According to WC, the neutral aluminum vacancy (site 2 of 3) in Al5GaP6 [R3, no. 146] (48-site supercell, all Δμ = 0 relative to the elemental phases) (remark: doubtful: it includes the strain energy of another functional's geometry) has a defect formation enthalpy ΔH_f of 5.19 eV.
At the DFT-LDA level, the neutral sulfur vacancy in Sb4Te2S [R-3m, no. 166] (28-site supercell, all Δμ = 0 relative to the elemental phases) (remark: doubtful: it includes the strain energy of another functional's geometry) shows a defect formation enthalpy ΔH_f of 2.06 eV.
According to r2SCAN+SOC, a neutral Pd vacancy (site 6 of 7) in Pd11In5 [P2/m] (32-atom cell, In-rich) (remark: doubtful: it includes the strain energy of another functional's geometry) has a defect formation enthalpy ΔH_f of 0.46 eV.
According to r2SCAN meta-GGA, the neutral iron vacancy (3-fold site) in Fe12B5Si [Immm, no. 71] (36-site supercell, all Δμ = 0 relative to the elemental phases) has a defect formation enthalpy ΔH_f of 1.55 eV.
At the rVV10 level, neutral interstitial boron in Ga4BAs5 [I-4, no. 82] (40-site supercell, all Δμ = 0 relative to the elemental phases) (remark: doubtful: it includes the strain energy of another functional's geometry) shows a defect formation enthalpy ΔH_f of 3.38 eV.
At the PET-OMat-S (machine-learned potential) level, a neutral P vacancy (site 6 of 6) in In3GaAl2P6 [Pm] (24-atom cell, from the pure elements) shows a defect formation enthalpy ΔH_f of 3.17 eV.
According to PET-OMat-S (machine-learned potential), neutral interstitial barium in UBa2Na2O2S4 [P-1, no. 2] (44-site supercell, all Δμ = 0 relative to the elemental phases) has a defect formation enthalpy ΔH_f of -1.89 eV.
At the vdW-DF3-opt1 level, a neutral zinc-on-silver antisite in ZnCu2AgSc4 [R-3m, no. 166] (32-site supercell, all Δμ = 0 relative to the elemental phases) (remark: doubtful: it includes the strain energy of another functional's geometry) shows a defect formation enthalpy ΔH_f of -0.18 eV.
At the vdW-DF-cx level, a neutral chromium-on-tantalum antisite (site 1 of 2) in Ta3CrTi2C6 [C2/m, no. 12] (24-site supercell, all Δμ = 0 relative to the elemental phases) (remark: doubtful: it includes the strain energy of another functional's geometry) shows a defect formation enthalpy ΔH_f of 1.92 eV.
According to PET-OMat-S (machine-learned potential), the neutral lead vacancy (site 1 of 3) in Sn4Pb4Se3Te5 [Cm, no. 8] (32-site supercell, all Δμ = 0 relative to the elemental phases) has a defect formation enthalpy ΔH_f of 1.06 eV.
At the rMS-RPBEl level, the neutral nitrogen vacancy (site 2 of 4) in Zr8CN7 [P4/mmm, no. 123] (32-site supercell, all Δμ = 0 relative to the elemental phases) (remark: doubtful: it includes the strain energy of another functional's geometry) shows a defect formation enthalpy ΔH_f of 3.04 eV.
According to DFT (PBEsol), the neutral calcium vacancy (6-fold site) in Ca2RhGeSn [C2/m, no. 12] (30-site supercell, all Δμ = 0 relative to the elemental phases) has a defect formation enthalpy ΔH_f of 2.53 eV.